Computed values

1. Cu2GeSTe2 in Imm2: PET-OMat-S (machine-learned potential) (remark: without LO-TO splitting) highest optical phonon frequency at Γ 273 cm^-1
2. ZnIn3Ca in I4mm: DFT-PBEsol (remark: without LO-TO splitting) highest optical phonon frequency at Γ 217 cm^-1